Calculated properties

* chalcopyrite BeSiAs2 (I-42d): r2SCAN+rVV10 static relative permittivity εr screening a point charge 10.6
* CdMgSi₂P₄ (I-42m): r2SCAN static relative permittivity εr screening a point charge 11.1
* GaKGeS₄ (P2₁): r2SCAN static relative permittivity εr screening a point charge 7.4
* NbCuK₂S₄ (Fddd): r2SCAN static relative permittivity εr screening a point charge 8.0
* Mg₃Sb₂ (P-3m1): r2SCAN+rVV10 static relative permittivity εr screening a point charge 25.2